DFT results

Within r2SCAN+rVV10 with HSE06 band edges, a film of pyrite-type CuS2(100) on tetragonal CaHCl(001) (remark: this method failed a lab check: a barrier's change between two metals on one substrate) is found to have an Ec − EF at the interface of 3.10 eV and an EF − Ev at the interface of 1.82 eV.

Within r2SCAN+rVV10 with HSE06 band edges, a film of cubic HfN(100) on β-CdUO4(010) (remark: this method failed a lab check: a barrier's change between two metals on one substrate) is found to have an Ec − EF at the interface of 0.602 eV and an EF − Ev at the interface of 2.90 eV.